Calculated properties

Calculations on BaLuO6Br (P312) with r2SCAN+D4 yield an effective mass of electrons of 0.66 m_0. With DFT-HSE06, we obtain for Ca2ZnSn (P4/mmm) a B0 of 36 GPa.